Simulation summary

When MgCN2 (space group #166) (under +2.25% shear between [11-20] and [1-100]) is calculated with DFT (PBEsol), the energy relative to the unstrained cell is 0.876 meV/atom and the shear stress is 1.149 GPa.
We ran MN15 on Al3GaSb2As2 (space group #25) and found that its volume is 26 Å³/atom.